Computed values

Compound & Symmetry & System & Functional & Remark & ⁶⁹Ga isotropic hyperfine coupling [MHz] & Anisotropic part (A∥ − a$_{iso}$)/2 of the ⁶⁹Ga hyperfine interaction [MHz] \\
\hline
wurtzite GaN & P63mc & F on N's site next to Mn on Ga's site, charge +1, spin 5/2, about Cs symmetry, nucleus: Ga with 4 N at 1.90 to 1.96 Å, 3.24 Å from the atom with the most spin & PBEsol on HSE06 geometries & the isotropic part lacks core polarization & 12.6 & 0.89 \\